Computed values

Calculations on NiGe$_{2}$S$_{2}$ (P2$_{1}$/c) with r²SCAN yield a calculated band gap of 0.00 eV.

Calculations on Sb2SiO5 (C2/c) with PBEsol yield a calculated band gap of 3.40 eV.